crystal & system & method & remark & E$_b$(solute–V_Hf), neighbouring pair, positive for attraction [eV] & migration energy for exchange with a neighbouring Hf vacancy [eV] & relative activation energy for vacancy hopping vs Hf (barrier difference less binding) [eV] \\
\hline
Y_Hf in a-Hf$_{41}$Si$_{11}$N$_{48}$ & average over sites & PBEsol on r2SCAN geometries & not checked against measurements; a learned potential made the glass; sites were chosen for an easy hop of the host's atom & 0.22 & 1.33 & -0.66 \\